Computed values

According to GGA-PBE, K2NiF4-type Sr₂MoO₄ (at 6 GPa) has a density of states within about 0.2 eV of the Fermi level of 0.336 states/eV per atom.

According to GGA-PBEsol, TaW₂ [I4/mmm, No. 139] has a density of states within about 0.2 eV of the Fermi level of 0.385 states/eV per atom and a mean Fermi velocity of 7.713 10⁵ m/s.

At the GGA-PBE level, HfNbC₂ [P4/mmm, No. 123] (ε_biax = +1.6% in the (100) plane) shows a density of states within about 0.2 eV of the Fermi level of 0.315 states/eV per atom, a mean Fermi velocity of 6.820 10⁵ m/s, an energy relative to the unstrained cell of 10.81 meV/atom and a mean in-plane stress, positive in tension of 8.948 GPa.

According to PW91, Hf2V2GeSi [P4mm] has a density of states within about 0.2 eV of the Fermi level of 0.426 states/eV per atom.

According to GGA-PBE, ordered Ta₀.₅Nb₀.₅ [P4/nmm, No. 129] (ε_biax = -3% in the (001) plane) has a density of states within about 0.2 eV of the Fermi level of 1.401 states/eV per atom, an energy relative to the unstrained cell of 24.84 meV/atom and a mean in-plane stress, positive in tension of -7.707 GPa.

At the GGA-PBE level, Ag₆GaBi [Pmm2, No. 25] (ε_biax = -2.25% in the (001) plane) shows a density of states within about 0.2 eV of the Fermi level of 0.306 states/eV per atom and a mean in-plane stress, positive in tension of -1.970 GPa.

At the LDA level, TaHfCN [R3m, No. 160] (lattice fixed to that of TaNbCN) shows a density of states within about 0.2 eV of the Fermi level of 0.280 states/eV per atom and a mean Fermi velocity of 8.081 10⁵ m/s.

At the GGA-PBEsol level, CaZrPd2Pb [Cmmm] (at 3 GPa) shows a density of states within about 0.2 eV of the Fermi level of 0.504 states/eV per atom.

At the r²SCAN level, Hf₂NbMoN₄ [P3m1, No. 156] (ε_biax = -1.6% in the (0001) plane) shows a density of states within about 0.2 eV of the Fermi level of 0.428 states/eV per atom.

According to PW91, HfNbO4 [P-4m2] has a density of states within about 0.2 eV of the Fermi level of 0.655 states/eV per atom.

According to LDA, Ru₂Ni [Fm-3m, No. 225] has a density of states within about 0.2 eV of the Fermi level of 1.613 states/eV per atom and a mean Fermi velocity of 3.523 10⁵ m/s.

At the GGA-PBE level, Pd3AlPb2I2 [Imm2] (remark: doubtful: the k-mesh, or the interpolation on it, may be too coarse) shows a density of states within about 0.2 eV of the Fermi level of 0.330 states/eV per atom.

According to AM05, MoGeSi [I4mm, No. 107] (ε_biax = +2.4% in the (001) plane) (remark: doubtful: the average over energy may be far from the value at the Fermi level itself, and can even change the other way) has a density of states within about 0.2 eV of the Fermi level of 0.111 states/eV per atom.

At the GGA-PBE level, Sn2GeSi [Pmm2] (+2% biaxial strain in the (001) plane, other dimensions held) (remark: doubtful) shows a density of states within about 0.2 eV of the Fermi level of 0.063 states/eV per atom.

According to PBE+D3(BJ), CaIn₂ [P6₃/mmc, No. 194] (ε_biax = +1% in the (10-10) plane) has a density of states within about 0.2 eV of the Fermi level of 0.169 states/eV per atom.

At the LDA level, SrAlGe [P-6m2, No. 187] shows a density of states within about 0.2 eV of the Fermi level of 0.402 states/eV per atom and a mean Fermi velocity of 5.963 10⁵ m/s.

At the rSCAN level, NbMoCN [C2, No. 5] (biaxially strained by -3% in the (001) plane, cell otherwise fixed) shows a density of states within about 0.2 eV of the Fermi level of 0.150 states/eV per atom, an energy relative to the unstrained cell of 55.42 meV/atom and a mean in-plane stress, positive in tension of -29.66 GPa.

According to GGA-PBEsol, L12 AlPt₃ has a density of states within about 0.2 eV of the Fermi level of 0.656 states/eV per atom, a mean Fermi velocity of 3.856 10⁵ m/s, a shear modulus (Hill average) of 107.8 GPa, a Young's modulus (Hill average) of 283.3 GPa, an elastic constant C11 of 361.6 GPa and an elastic constant C12 of 200.0 GPa.

At the LDA level, La₂FeCoSi₂ [P-4m2, No. 115] (ε_biax = -1.5% in the (100) plane) shows a density of states within about 0.2 eV of the Fermi level of 0.526 states/eV per atom.

According to LDA (VWN), Mg₅In [P-62m, No. 189] (+1.5% uniaxial strain parallel to [0001]) has a density of states within about 0.2 eV of the Fermi level of 0.464 states/eV per atom.

At the GGA-PBE level, NbSiO₄ [Cmmm, No. 65] shows a density of states within about 0.2 eV of the Fermi level of 0.197 states/eV per atom.

According to optB88-vdW, NiAs-type CrTe [P63/mmc] (+1% uniaxial strain along [11-20]) has a density of states within about 0.2 eV of the Fermi level of 0.515 states/eV per atom, a mean Fermi velocity of 3.685 10⁵ m/s, a spin polarisation near the Fermi level of 51.26 % and a largest spin moment on one atom of 3.670 μB. Measurements on unstrained CrTe (NiAs type, P63/mmc) find an ordered moment of 2.45 μB (for Cr).

At the GGA-PBE level, Heusler Co₂FeGe [Fm-3m, No. 225] (remark: doubtful) shows a density of states within about 0.2 eV of the Fermi level of 0.725 states/eV per atom and a spin polarisation near the Fermi level of -47.19 %.

At the revTPSS level, GaAlNSb [R3m, No. 160] (remark: doubtful) shows a density of states within about 0.2 eV of the Fermi level of 0.340 states/eV per atom.

According to GGA-PBE, ZrCo₂ [Fd-3m, No. 227] (ε_biax = +1% in the (001) plane) has a density of states within about 0.2 eV of the Fermi level of 1.261 states/eV per atom.

According to BLYP, AgAlTe₂ [P3m1, No. 156] has a density of states within about 0.2 eV of the Fermi level of 0.187 states/eV per atom and a mean Fermi velocity of 2.575 10⁵ m/s.

At the PBE+D3(BJ) level, ZrSnTe₄ [P3m1, No. 156] (ε_biax = -1.6% in the (0001) plane) shows a density of states within about 0.2 eV of the Fermi level of 0.452 states/eV per atom, an energy relative to the unstrained cell of 3.899 meV/atom and a mean in-plane stress, positive in tension of -1.252 GPa.

At the PW91 level, BaTiPCl [R3m, No. 160] (remark: doubtful) shows a density of states within about 0.2 eV of the Fermi level of 0.575 states/eV per atom.

According to GGA-PBEsol, NbCrSe2 [P-6m2] (-2% biaxial strain in the (10-10) plane) (remark: not the ground state) has a density of states within about 0.2 eV of the Fermi level of 0.364 states/eV per atom, a mean Fermi velocity of 3.649 10⁵ m/s, a spin polarisation near the Fermi level of 35.07 %, a largest spin moment on one atom of 3.373 μB, an energy relative to the unstrained cell of 13.65 meV/atom and a mean in-plane stress, positive in tension of -5.458 GPa.

According to rev-vdW-DF2, V2SeTe3 [P3m1] has a density of states within about 0.2 eV of the Fermi level of 0.478 states/eV per atom, a spin polarisation near the Fermi level of -26.56 % and a largest spin moment on one atom of 0.866 μB.

According to GGA-PBE, ZrHfN [Pmn2₁, No. 31] (lattice fixed to that of ZrTiN) has a density of states within about 0.2 eV of the Fermi level of 0.459 states/eV per atom.

According to GGA-PBE, Hf2Zr3CN4 [I4mm] (+2% uniaxial strain along [110], other dimensions held) has a density of states within about 0.2 eV of the Fermi level of 0.314 states/eV per atom, an energy relative to the unstrained cell of 7.232 meV/atom and a uniaxial stress, positive in tension of 9.369 GPa.